Simulation summary

When gaseous Ru(CO)3(NCMe) (name: (acetonitrile)tricarbonylruthenium) is calculated with binary-encounter-Bethe (BEB) theory on G0W0 levels//ωB97X-D3(BJ) (remark: not checked against measurements), the total electron-impact ionization cross section at 50 eV is 21.5 Å², the total electron-impact ionization cross section at 70 eV is 23.1 Å², the total electron-impact ionization cross section at 100 eV is 23.0 Å², the total electron-impact ionization cross section at 200 eV is 18.9 Å², the total electron-impact ionization cross section at 500 eV is 11.5 Å² and the total electron-impact ionization cross section at 1000 eV is 7.06 Å².